a-Si<sub>3</sub>N<sub>4</sub> with 4.3 NH<sub>2</sub>/nm² and 4.3 NH/nm², reaction N-H* + HfCp(NMe2)3 → N-Hf(C5H5)(NMe2)2* + HNMe2 (HfCp(NMe2)3 = (cyclopentadienyl)tris(dimethylamido)hafnium) at a full inhibitor layer of pivalic acid (bound by tBuCOOH + NH2* → C5H9O2* + NH3; 3.4 per nm²), 1.16 nm² cell by HSE06-D3(BJ)//r2SCAN+rVV10 (remark: not checked against measurements; from a constrained structure, not a true saddle; its edge-sharing tetrahedra may be unusually reactive; one patch of a glass that a learned potential made; the slab has a lower form) -> transition-state energy (relative to the separated reactants) 9.74 eV, activation barrier (from the adsorbed state) 10.49 eV, shift of the transition-state energy by the inhibitor (inhibited less uninhibited surface, each at its best site) 10.33 eV
alpha-Al2O3 [R-3c], S on O's site, net spin 0 μB at charge +2 and 1 μB at charge +1 by HSE06 (remark: one charge is never the lowest (negative U); a lower electronic state was found; such values missed their lab check) -> relaxation energy (charge +2, from the geometry of charge +1) 2.32 eV, relaxation energy (charge +1, from the geometry of charge +2) 3.44 eV
low quartz (silicon dioxide), Na in an interstitial position by HSE06 (remark: a lower state may be missing; this method missed its lab check on levels) -> zero phonon line (hole capture at charge 0) 7.63 eV, relaxation energy (hole capture at charge 0) 2.97 eV, mean phonon energy (hole capture at charge 0) 68 meV, lower bound on the Huang Rhys factor (hole capture at charge 0) 43.8, classical barrier to nonradiative capture (hole capture at charge 0) 1.83 eV, emission peak if radiative (hole capture at charge 0) 4.67 eV
PtCl⁻ + Cl dissociation channel of electron attachment to an isolated PtCl<sub>2</sub> molecule by B2GP-PLYP-D3(BJ)//ωB97X-D3(BJ) (remark: not checked against measurements) -> thermochemical threshold energy at 0 K 1.11 eV
stack of α-In2Se3 (fourfold side up), α-In2Se3 (fourfold side down) and α-In2Se3 (fourfold side down) (bottom to top) in AcBbA BaAcB AbBcA stacking, sites lettered from the bottom, anions in capitals by LDA (remark: not checked against measurements; rough, as the gap is nearly or fully closed) -> valence band maximum relative to the vacuum above -6.486 eV, conduction band minimum relative to the vacuum above -6.564 eV
oxidation of the Ge–Si bond in the SiGe cluster model Ge(OH)<sub>2</sub>F-SiH<sub>3</sub> by HO<sub>2</sub>⁻ in water, 3 further explicit waters, etchant at 1 mol/L, multistep oxidation by ωB97M-V/SMD//B3LYP-D4 (remark: this method missed its lab check; no saddle was found, so a constrained structure stands in for it) -> electronic energy of the first transition state relative to the separated reactants (Ge-O forms) -44.6 kJ/mol
gaseous SiF(SH), name: fluoro(sulfanyl)silicon by binary-encounter-Bethe (BEB) theory on Hartree-Fock orbitals with an ωB97M-V threshold (remark: not checked against measurements) -> peak total electron-impact ionization cross section 7.73 Å², electron energy at the peak of the ionization cross section 68 eV
HCOOH adsorbed on Cl-precovered Mo(110) with 8.9 Cl atoms per nm², 1.12 nm² cell by optB88-vdW//rev-vdW-DF2 (remark: the same calculation in rev-vdW-DF2 missed its lab check on clean surfaces) -> adsorption energy (negative if bound) -0.32 eV
aluminum arsenide [F-43m], C on As's site at the antiphase boundary on (110), after sliding sideways from the ideal structure, charge -1 by r²SCAN (remark: not checked against measurements; the reference site may not be converged) -> segregation energy (on the site nearest the fault plane, negative if bound) 0.360 eV, segregation energy (on the lowest site near the fault, negative if bound) -0.138 eV
[V(H<sub>2</sub>O)<sub>6</sub>]3+ cation in aqueous media, octahedral, triplet by ωB97M-V/SMD//B3LYP-D4 with no outer waters -> intrinsic atomic orbital charge on V 1.59 e, mean intrinsic atomic orbital charge per water ligand 0.24 e, intrinsic atomic orbital charge on the most positive H 0.457 e, spin population on V 1.97
a free-standing (11-20) film of 3 cation layers cut from wurtzite (P63mc) AlN, bare by r2SCAN+rVV10 (remark: not checked against measurements; the k-mesh can miss a band edge) -> electron affinity (from the bulk band edge, mean of both faces) 1.06 eV
gas-phase reaction Hf(OMe)3(OiPr) → Hf(OH)(OMe)3 + propene by transition-state theory on r2SCAN-D4//PBE0-D3(BJ) (remark: not checked against measurements) -> log10 of the high-pressure rate constant in s⁻¹ (200 °C) -13.7, log10 of the high-pressure rate constant in s⁻¹ (300 °C) -8.9, log10 of the high-pressure rate constant in s⁻¹ (400 °C) -5.5
nickel monosilicide [Pnma], dissolved Co, rich limits set by the pure elements or spontaneous vacancies, ignoring other compounds by PBEsol on r2SCAN geometries (remark: the same calculation in r2SCAN missed its lab check) -> equilibrium activation energy of diffusion by Ni vacancies, from its most stable site (Ni-rich) 4.63 eV, equilibrium activation energy of diffusion by Ni vacancies, from its most stable site (Si-rich) 3.45 eV
H interstitial in a TiN(001)/amorphous HfO<sub>2</sub>/TiN(001) stack, 3.2 Å inside the electrode from interface 1, 8.6×10¹³ per cm² by GGA-PBEsol (remark: one site in one model; not checked against measurements) -> formation energy at the electrode's Fermi level (against H2 molecules) 2.07 eV
the gas-phase dissociative ionization e⁻ + SbCl3(NH3) → SbCl3 + NH3⁺ + 2 e⁻ by B2GP-PLYP-D3(BJ)//ωB97X-D3(BJ) (remark: not checked against measurements) -> thermochemical threshold energy at 0 K 10.46 eV
AuGa2 [Fm-3m], r2SCAN structure by r2SCAN + Boltzmann transport with a constant mean free path (remark: this method missed its lab check; the bands' parts of the mean Hall coefficient nearly cancel, so unequal scattering could change even its sign) -> ordinary weak-field Hall coefficient at 295 K (negative if electron-like) 0.193 ×10⁻¹⁰ m³/C
TiN(100) (clean surface), reaction MoOCl4 → MoOCl3* + Cl* at a full inhibitor layer of aniline (bound by aniline → C6H6N* + ½ H2; 4.5 per nm²), less one molecule per cell,, 1.78 nm² cell by r2SCAN+rVV10 -> reacting Mo-Cl distance at the transition state 3.61 Å, reacting Mo-Ti distance at the transition state 2.83 Å, reacting Cl-Ti distance at the transition state 2.35 Å
Zr-doped wurtzite AlN with Zr on 6.25% of cation sites and charge-compensating vacancies on 2.08% of cation sites, (0001) film at 0% biaxial strain, one quasi-random Al44Zr3N48 cell by r2SCAN+rVV10 -> effective coordination number of Al 4.0, mean bond length of Al 1.892 Å, effective coordination number of Zr 3.9, mean bond length of Zr 2.055 Å, effective coordination number of N 3.9, mean bond length of N 1.898 Å
diamond-cubic germanium [Fd-3m], Ir substitutional, net spin 0 μB at charge +1 and 1 μB at charge 0 by HISS + one-dimensional multiphonon theory with HSE06 coupling (remark: the carrier changes its orbital on the way; from an extrapolated curve; other routes probably dominate; such values missed their lab check badly, and real capture can be far faster) -> direct multiphonon capture cross-section at 300 K (electron capture at charge +1) 1e-22 cm²
α-quartz germanium oxide, H–F complex (H<sub>i</sub>–F<sub>O</sub>), in its lowest form at each charge by HSE06 (remark: the pair may not be bound; not checked against measurements) -> transition level above valence band (+2/0) 3.41 eV
reaction Si3H8* → SiH3SiHSiH3* + H* on Ru/Si-terminated CsCl-type RuSi(110) precovered with 1.2 dmbd per nm², 1.7 nm² cell, dmbd: 2,3-dimethylbutadiene by optB88-vdW//rev-vdW-DF2 (remark: the same calculation in rev-vdW-DF2 missed its lab check on clean surfaces' barriers; the surface itself rearranges) -> energy of the transition state relative to the gas-phase reactant -2.58 eV
SiMe3Cl adsorbed on bare Ta(110), coverage 0.81 per nm², reacted: split into SiC3H9 (on Ta) and Cl (on Ta), 1 Si-Cl bond opened by vdW-DF2 (remark: the same calculation in r2SCAN+rVV10 missed its lab check; other products may be lower) -> reactive adsorption energy from the gas (negative if exothermic) -1.59 eV
a-HfO<sub>2</sub>/a-InGaZnO<sub>4</sub> stack, Hf atom (bonded to 6 O at 2.02 to 2.27 Å and 1 F at 2.19 Å; bonded to the added F; 2.2 Å into the amorphous HfO2 from the interface) at an O vacancy with added 2 F (charge +2; 0.9 Å into the amorphous HfO2 from the interface) in a stack by HSE06 ΔSCF (remark: atoms' shifts narrowly missed their lab check; one small model of the interface; includes a wider rearrangement of the stack; atoms move off their sites; the frozen core made Hf's shifts 21% too large in test molecules) -> core-level Hf 4f binding-energy shift (relative to the same atom without the defect) 0.27 eV
the aqueous equilibrium [WO2(O2)(OH)]⁻ + H2O2 ⇌ [WO(O2)2(OH)(H2O)]⁻, ligand, in any protonation state: peroxide by ωB97M-V/SMD//B3LYP-D4 with no outer waters (remark: not checked against measurements, and ωB97M-V/SMD's mean absolute error on binding constants is 8.1 log units) -> log10 of the equilibrium constant at 25 °C 5.1, standard Gibbs energy of reaction at 25 °C -29.3 kJ/mol